Simulation summary

| Crystal | Case | Functional | a_iso(¹¹B) [MHz] | ¹¹B anisotropic hyperfine constant b (A∥ = a + 2b) [MHz] | ¹¹B quadrupolar coupling constant CQ [MHz] | Atomic spin population (Voronoi partitioning) [electrons] |
|---|---|---|---|---|---|---|
| h-boron nitride | N-on-B antisite defect (N_B), at the measured lattice, charge +1, spin 1/2, about D3h symmetry, nucleus: B with 3 N at 1.44 to 1.45 Å, 4.41 Å from the atom with the most spin, mean of 6 alike | PBEsol on HSE06 geometries | 0.04 | 0.25 | 3.45 | 0.001 |